DFT results

The initial uptake of bis(ethylcyclopentadienyl)ruthenium after the inhibitor (dimethylamino)trimethylsilane (100 Pa; a full layer wherever it stays) on amorphous WO3 with 4.1 OH per nm² (a model of tungsten's native oxide) versus methylated amorphous SiO2 (a model of SiOCH), with 2.8 Si-CH3 and 1.4 OH per nm² (precursor pressure at the surface 10 Pa) was studied in transition-state theory on optB88-vdW//r2SCAN+rVV10 (no better than guessing on published processes) (remark: r2SCAN+rVV10 missed its lab check on sticking probabilities; first steps on ideal surfaces, not a film's selectivity; one patch of a glass that a learned potential made; the slab may have a lower form; this approach missed its lab check on selectivity; uptake on oxidised W is rough), where its log10(rate on oxidised W / rate on SiOCH) at 150 °C equals -11.2, its log10(rate on oxidised W / rate on SiOCH) at 250 °C equals -10.0 and its log10(rate on oxidised W / rate on SiOCH) at 350 °C equals -9.2.